First-principles data

Au [Fm-3m], jump of one solute Pd atom into a neighboring Au vacancy, 2.92 Å jump with fractional vector 0, 0.5, 0.5 by LAK + a wind-force scattering model (remark: the same calculation in r2SCAN missed its lab check) => electron-wind coefficient K = Z*<sub>wind</sub> ρ for current along the jump (negative for a push along the electron flow) -55 uOhm cm
hafnium dioxide (HfO<sub>2</sub>), O recoil, monoclinic baddeleyite structure, axes a < b < c, β = 99°, bonded to 3 Hf, 192-atom cell at 0 K, kicked along [0.79 -1 0.68], 33° from pointing at a bonded neighbour, on a line that passes 1.0 Å from the O atom 2.6 Å ahead by r2SCAN molecular dynamics (remark: this method missed its lab check in oxides; from the kinematics of one head-on collision with a free atom) => E<sub>min</sub> of Xe ions to transfer E<sub>d</sub> (any surviving defect) 73.3 eV, minimum electron kinetic energy to reach the recoil threshold for any residual lattice damage 177 keV
low-density a-InGaZnO<sub>4</sub> (ρ = 4.75 g/cm³), Ga atom (bonded to 4 O; 2.95 Å from the defect) at interstitial H (charge -1; as H on metal; nearest metals Zn at 1.7 Å, In at 2.2 Å, In at 2.2 Å, Ga at 2.9 Å and In at 3.3 Å) by r2SCAN meta-GGA (remark: not checked against measurements; a learned potential made the glass; usually not the lowest form at this charge; includes a lasting rearrangement of the glass; without the cell's charged background, about 0.2 eV higher per unit of positive charge; with the core hole its sign may differ) => initial-state chemical shift of the Ga 1s binding energy from its mean in the defect-free film -0.43 eV, initial-state contribution to the Ga 1s binding energy shift, referenced to the same atom with no defect present -0.17 eV
amorphous Al2O3 with 7.2 OH per nm², carrying the product of MoCl5 → MoCl4* + Cl* (with one of the surface's O pulled off it and onto the Mo in the product's settled form, so that the unit has no bond to the surface), H2 adsorbed, surface cell area 1.11 nm² by transition-state theory on optB88-vdW//r2SCAN+rVV10 (remark: not checked against measurements; one patch of a glass that a learned potential made; the precursor's own reaction is doubtful; the slab has a lower form) => log10 of the molecular desorption rate constant in s⁻¹ at 150 °C 12.0, log10 of the molecular desorption rate constant in s⁻¹ at 250 °C 12.0, log10 of the molecular desorption rate constant in s⁻¹ at 350 °C 12.0, log10 of the molecular desorption rate constant in s⁻¹ at 450 °C 11.9
(101) surface of α-cristobalite SiO<sub>2</sub> bearing 2.4 trimethylsiloxy and 2.4 OH groups per square nanometer, Cl atom (bonded to Ta; Cl-Ta 2.26 Å) of intact adsorbed TaCl5, θ = 0.61 nm⁻² by PBEsol ΔSCF on r2SCAN+rVV10 geometries (remark: its lab check passed, but had no case like this; one of several forms of this termination) => E<sub>B</sub>(Cl 2p3/2) (adsorbate-free surface E<sub>vac</sub> = 0, calibrated to one experimental line) 204.59 eV
H-capped germanium (100)-(2×1) surface, one H on each atom of the dimers, reaction Ge-H* + GeCl4 → Ge-GeCl3* + HCl, surface cell area 1.28 nm² by r2SCAN+rVV10 (remark: not checked against measurements) => overall reaction energy, separated reactants to separated products -0.45 eV
clean Mo(110), reaction MoO2Cl2 → MoO2Cl2* (between the inhibitors) at a full inhibitor layer of butylamine (bound by BuNH2 → C4H10N* + ½ H2; 5.9 per nm²), less one molecule per cell,, in-plane cell area 1.54 nm², pressure of the gas 10 Pa by transition-state theory on rev-vdW-DF2//r2SCAN+rVV10 (remark: not checked against measurements; from a constrained structure, not a true saddle; the adsorbed precursor is ionized, so this holds only at about one per cell; the inhibitors move aside, over an unknown barrier; the top may be a constrained point on the way into the layer; with estimated vibrations) => log10(r<sub>net</sub> / s⁻¹) per site at 250 °C, competing reactions neglected -7.1, log10(r<sub>net</sub> / s⁻¹) per site at 400 °C, competing reactions neglected -5.6, log10(r<sub>net</sub> / s⁻¹) per site at 550 °C, competing reactions neglected -4.6
free-standing (001) slab of polar orthorhombic (Pca21) Hf<sub>0.5</sub>Zr<sub>0.5</sub>O<sub>2</sub> with 8 cation layers, [001] polar axis, layer-by-layer Hf/Zr ordering, H<sub>2</sub>O adsorption on both faces (2 per face per 26 Å²), faces assigned by as-cut polarity by LDA on r2SCAN+rVV10 geometries (remark: the same calculation in r2SCAN+rVV10 missed its lab check; the film left that phase as it relaxed, and what it became depends on the search; rough, as the bare film leaves this phase) => ΔE<sub>ads</sub> per H<sub>2</sub>O vs. the bare slab (exothermic if negative) -2.179 eV
rutile TiO2 [P42/mnm], Al on Ti's site next to a vacancy of O, charge 0, spin 1/2, about C1 symmetry, nucleus: Ti with 6 O at 1.91 to 2.01 Å, 3.54 Å from the atom with the most spin by r2SCAN on HSE06 geometries (remark: hardly checked against measurements for such a metal; much of the isotropic part may be the PAW potential's error; the orbital term is left out, and may be large; in a test radical the isotropic part was over 25% off the all-electron value) => ⁴⁷Ti isotropic hyperfine coupling constant -2.91 MHz
P + Tl system (two neutral atoms in free space), unrestricted formalism, lowest electronic state obtained by scalar-relativistic r2SCAN => ⟨S^2⟩ at 2 Å separation 2.01, ⟨S^2⟩ at 2.2 Å separation 2.01, ⟨S^2⟩ at 2.4 Å separation 2.02
reaction RhO(Cp)* → Rh(Cp)* + O* on Rh(211) by RPBE//rev-vdW-DF2 (remark: this method puts whole depositions too far uphill; a bond is so stretched that an adsorbate may be little more than its pieces) => ΔE<sub>rxn</sub> (species adsorbed separately) -0.22 eV
aqueous cleavage of the Si-O bond of SiF2-O in the ring SiF2O(SiH2O)2 (a cluster model of strained SiO2) by acid hydrolysis with H3O⁺, extra explicit waters: 3, etchant: 1 M, mechanism: associative by r2SCAN-D4/SMD//B3LYP-D4 (remark: this method missed its lab check; probably too high, as the hydronium must stay beside the bond) => Gibbs free energy of activation ΔG‡ at 25 °C for the greatest climb from the reactants or any previously reached minimum 69.7 kJ mol⁻¹, lg(k/s⁻¹) per bond from Eyring theory at 25 °C and c(etchant) = 1 mol/L 0.6